DFT results

MACE-MPA-0 (machine-learned potential) gives monoclinic RbNaIn2Br4 (P2/m) a bulk modulus B of 17 GPa. PBEsol predicts that rhombohedral PbGeSeTe (R3m) has a bulk modulus B of 43 GPa. vdW-DF2 gives rhombohedral YIrH6 (R-3m) a bulk modulus B of 76 GPa. PBEsol predicts that orthorhombic Cu2SiS2Se (Imm2) has a bulk modulus B of 87 GPa.